DFT results

crystal & space group & case & functional & remark & result \\
\hline
α-Si$_3$N$_4$ & P31c & lithium substituting for silicon ($\mathrm{Li_{Si}}$), Wyck. 6c, x/a = 0.08, y/b = 0.51, z/c = 0 & r²SCAN with HSE06 band edges & - & (3+/2+) CTL above the VBM 0.08 eV; (3+/2+) CTL below the CBM 6.05 eV; (0/-) CTL above the VBM 1.14 eV; (0/-) CTL below the CBM 4.99 eV; (2-/3-) CTL above the VBM 2.88 eV; (2-/3-) CTL below the CBM 3.25 eV \\
NaReO4 & I41/a & (101) surface, ending in Na over O, from the bulk band edges & r2SCAN & - & electron affinity 3.4 eV \\
Ca$_3$AsCl$_3$ & Pm$\bar{3}$m & vacancy on the arsenic sublattice ($\mathrm{V_{As}}$) & r²SCAN+rVV10 with HSE06 band edges & further charges may be stable & (2+/+) CTL above the VBM 0.49 eV; (2+/+) CTL below the CBM 2.24 eV \\
La$_2$MgO$_4$ & I4/mmm & (001) surface, outermost layer O, subsurface La & r2SCAN & - & vertical relaxation of surface oxygen (negative towards the centre of the slab) -0.01 Å \\
C$_{28}$H$_{22}$CuN$_8$O$_6$ & P$\bar{1}$ & (101) surface, outermost layer H (out of CuH$_6$O$_2$), subsurface H (out of H$_2$O), CH (out of C$_2$H$_3$), CN (out of C$_2$N), N, C$_2$H (out of C$_3$H$_2$), a half-occupied layer of C, CH, a half-occupied layer of C, N, CH (out of C$_3$H$_2$), C$_2$N, C (out of C$_2$N), CH$_2$ (out of C$_2$H$_3$), C, CO, HO (out of H$_2$O), CuH$_5$O$_2$ (out of CuH$_6$O$_2$) and H$_2$O & r²SCAN+rVV10 & - & vertical relaxation of surface hydrogen (negative towards the centre of the slab) 0.10 Å \\
OsBr$_2$Cl$_6$ & P2$_1$/c & - & r²SCAN+rVV10 & - & E$_f$ -0.4 eV per atom \\
zinc-blende ZnS & F$\bar{4}$3m & vacancy on the sulfur sublattice adjacent to sodium substituting for zinc ($\mathrm{V_{S}}$–$\mathrm{Na_{Zn}}$) & HSE06 & - & (+/-) CTL above the VBM 1.91 eV; (+/-) CTL below the CBM 1.47 eV \\
Mg$_2$Si$_2$As$_3$P & C2 & vacancy on the magnesium sublattice ($\mathrm{V_{Mg}}$) & DD-RSH-CAM & further charges may be stable & (2+/+) CTL above the VBM 0.23 eV; (2+/+) CTL below the CBM 1.73 eV; (+/0) CTL above the VBM 0.35 eV; (+/0) CTL below the CBM 1.61 eV; (0/-) CTL above the VBM 0.47 eV; (0/-) CTL below the CBM 1.50 eV \\
Tm$_2$Ni$_2$Sn & P4/mbm & (110) surface, outermost layer a half-occupied layer of Sn, subsurface Tm & r2SCAN & - & half the trace of the surface stress tensor (tensile positive) 1.2 N/m \\
(121) Pd1 S4 U2 surface & Fdd2, orthorhombic & U-terminated, with 3 S beneath & r2SCAN & - & vacuum work function 4.3 eV \\
Ba6SrZr(BO3)6 & R-3 & Tb on Sr's site & r²SCAN with HSE06 band edges & further charges may be stable & photoluminescence linewidth at 300 K for recombination of a valence-band hole with the defect in charge state 0 0.75 eV \\
Sr$_5$Ti$_2$N$_6$ & C2/c & native strontium interstitial ($\mathrm{Sr_{i}}$) & r²SCAN with HSE06 band edges & further charges may be stable & unpaired-spin count for q = +2 0.00; unpaired-spin count for q = +1 1 \\